First-principles data

compound	system	method	remark	effective d33 of a film clamped by its substrate, along the film normal [pm/V]
polar Pca2₁ ZrO2 containing Ba on 3.12% of cation sites together with compensating O-site vacancies on 1.56% of O sites	(111)-oriented film, ε = -1% (biaxial), one Zr31BaO63 special quasirandom structure, monodomain, x1 along the long cell axis, x3 along P referenced to fluorite	DFT (PBEsol)	not checked against measurements	-3.51
polar Pca2₁ ZrO2 containing Mg on 3.12% of cation sites together with compensating O-site vacancies on 1.56% of O sites	(001)-oriented film, ε = 0% (biaxial), one Zr31MgO63 special quasirandom structure, monodomain, x1 along the long cell axis, x3 along P referenced to fluorite	DFT (PBEsol)	not checked against measurements	-3.83